Crystal & Space group & System & Theory & Remark & Result \\
\hline
TiSi$_{2}$ & Fddd & neutral missing Ti atom, with pure titanium as the reservoir for the removed atom & DFT-r2SCAN & not checked against measurements & ΔE$_{f}$ 4.17 eV \\
clean Ru(0001) & - & surface Ru atom (bonded to 9 Ru, and to Hf of the adsorbate; level with the adsorbate-free surface's top heavy atom) beside intact adsorbed HfCl4, surface concentration Γ = 0.99 nm⁻² & r2SCAN ΔSCF on r2SCAN+rVV10 geometries & its lab check passed, but had no case like this & Ru 3d5/2 BE (vs. E$_{F}$, one-point calibration to experiment) 279.53 eV; Ru 3d5/2 binding energy shift relative to the substrate peak -0.46 eV; Ru 3d5/2 BE shift from the substrate line (initial-state part only) -0.53 eV; Ru 3d5/2 core-level shift from the substrate line (final-state part only) 0.07 eV \\
proton bound to O at the 180° domain wall on (100) in tetragonal PbTiO3 & - & epitaxially strained to SrTiO$_{3}$ (a and b fixed), charge state q = +1, defect at fractional coordinates (0, 0.5, 0.5) of the non-polar parent cell, one defect per 65 Å² of wall, planar wall motion & HSE06 on r2SCAN+rVV10 geometries & not checked against measurements; may not be converged with the cell's length & energy barrier for moving the defect-free domain wall over the same wall area 0.402 eV \\
amorphous In-Zn-O with In:Zn = 1:3 & - & Zn atom (neighbours O at 1.92, 1.94 and 1.96 Å; H at 1.63 Å; nearest metal Zn at 2.85 Å; 1.63 Å from the defect) at interstitial H (charge 0; as H on metal; nearest metals Zn at 1.6 Å, Zn at 1.7 Å, Zn at 2.8 Å, In at 2.9 Å and Zn at 3.4 Å) & DFT-r2SCAN & a learned potential made the glass; the structure isn't a minimum in HSE06; this form is never the stable one in HSE06 & s contribution to the local spin moment in the PAW sphere -0.014 electrons; p component of the local spin magnetization in the PAW sphere -0.010 electrons; local d spin magnetization in the PAW sphere 0.109 electrons \\
neutral Rb atom interacting with a neutral Bi atom in vacuum & - & lowest electronic state found, interaction energy divided by the bare nuclear Coulomb repulsion & scalar-relativistic r2SCAN & not checked against measurements; lacks spin-orbit coupling, which matters here & screening function at r = 1.1 Å 0.00477; screening function at r = 1.2 Å 0.00354; screening function at r = 1.3 Å 0.00265; screening function at r = 1.4 Å 0.00199; screening function at r = 1.5 Å 0.00149; screening function at r = 1.6 Å 0.00112 \\
clean Mo(110) & - & N atom (in C6H18N3Ti; bonded to 2 C and Ti) of the adsorbed product of the step Ti(NMe2)4 → Ti(NMe2)3* + NMe2*, surface concentration Γ = 0.89 nm⁻² & PBEsol ΔSCF on r2SCAN+rVV10 geometries & its lab check passed, but had no case like this; the product may have lower forms; the hole is probably overscreened in this small cell & N 1s BE (vs. E$_{F}$, one-point calibration to experiment) 398.14 eV \\
gaseous TaFCl⁻ & - & triplet, anion of: chlorofluorotantalum & PBE0-D3(BJ)//ωB97X-D3(BJ) & the singlet is spin-contaminated, so the true gap is probably about twice this; a ground state's spin is unsure & E$_{el}$(S = 0) − E$_{el}$(S = 1) 0.21 eV \\
one added water molecule (whole or as two hydroxyls) in amorphous In-Ga-Zn oxide (In:Ga:Zn = 1:3:2) & - & at a site beside a void where it rests at charge 0 as two hydroxyls, with O bonded to Ga at 1.86 Å, Zn at 1.94 Å, and O bonded to Ga at 1.87 Å, Fermi level at the conduction band minimum, against water vapour & DD-PBE0 & a learned potential made the glass; not checked against measurements, and a related check on crystals missed; without dispersion; one site in one model & formation energy in charge state 0 -0.83 eV \\
interstitial Cl in amorphous Ga-Zn oxide (Ga:Zn = 5:1) & - & at a site where it rests at charge -1 as a chloride ion, with Cl bonded to Ga at 2.26 Å, Fermi level at the conduction band minimum, against ½Cl2 & DFT-HSE06 & a learned potential made the glass; not checked against measurements; one site in one model; includes a lasting rearrangement of the glass & formation energy in charge state -1 -1.60 eV \\
[TiO(C$_{2}$H$_{2}$O$_{4}$)(H$_{2}$O)$_{4}$]2+ (solvent: water) & - & distorted octahedral, singlet, ligand bound by 1 carboxyl O, protonated at carboxyl O ×2; ligand, in any protonation state: oxalate & ωB97M-V/SMD//B3LYP-D4 with no outer waters & - & partial charge on Ti from IAO population analysis 1.45 e; intrinsic atomic orbital charge on the oxalate ligand 0.18 e; average IAO charge per water ligand 0.22 e; oxo oxygen partial charge from intrinsic atomic orbital analysis -0.52 e; max q$_{IAO}$(H) 0.457 e \\
Ge–Si bond cleavage in GeH$_{2}$(SiH$_{3}$)-SiH$_{3}$ (a cluster model of SiGe) by NH$_{3}$ in aqueous solution & - & direct mechanism with no adduct intermediate, 3 additional explicit waters, etchant concentration 1 mol/L & PBE0-D3(BJ)/SMD//B3LYP-D4 & this method missed its lab check; no saddle was found, so a constrained structure stands in for it & free energy of TS1 (forming Ge-N, breaking Ge-Si) relative to isolated reactants at 25 °C 168.1 kJ/mol \\
gaseous GaCl(OMe) & - & name: chloro(methoxo)gallium & CCSD(T)//ωB97X-D3(BJ) & not checked against measurements & vertical ionization energy 8.76 eV; adiabatic ionization energy (AIE) 7.74 eV; electron affinity (vertical) 2.07 eV; AEA 2.71 eV; anion VDE 3.37 eV \\
reactant complex of the gas-phase reaction CoCp(CO) + HOSiH2OSiH2OH → CoH(OSiH2OSiH2OH)Cp(CO) & - & triplet; second reactant: a molecular model of a pair of neighbouring silanols; surface modeled: silica & ωB97X-D3(BJ) & - & length of the H–O bond that is cleaved in the reaction 0.96 angstrom; Mayer bond order of the reaction's scissile H–O bond 0.91; separation of the cobalt and hydrogen atoms between which the reaction forms a bond 2.70 angstrom; Mayer bond order of the Co–H bond formed in the reaction 0.02; separation of the cobalt and oxygen atoms between which the reaction forms a bond 2.23 angstrom; Mayer bond order of the Co–O bond formed in the reaction 0.22 \\
ZrB$_{12}$ & Fm-3m & r2SCAN lattice parameters and atomic positions & LAK + Boltzmann transport with a constant mean free path & the same calculation in r2SCAN missed its lab check & low-field Hall coefficient R$_{0}$ at T = 295 K -2.30 ×10⁻¹⁰ m³/C \\
the gas-phase reaction P(OMe)3 → P(OMe)2 + OMe & - & - & a collision-limit estimate on ωB97M-V//PBE0-D3(BJ) & not checked against measurements & upper-limit estimate of log10(k$_{∞}$ / s⁻¹) at T = 200 °C -23.2; upper-limit estimate of log10(k$_{∞}$ / s⁻¹) at T = 300 °C -15.8; upper-limit estimate of log10(k$_{∞}$ / s⁻¹) at T = 400 °C -10.6 \\
elementary step *Al(CH$_{3}$CH(CH$_{2}$)CH$_{3}$)2Cl → *Al(CH$_{3}$CH(CH$_{2}$)CH$_{3}$)Cl + *CH$_{3}$CH(CH$_{2}$)CH$_{3}$ over the Al–Ir-terminated IrAl (110) facet & - & - & rev-vdW-DF2 & this method missed its lab check; an adsorbate has partly split & forward barrier E$_{a}$,fwd, referenced to the adsorbed reactant 0.58 eV \\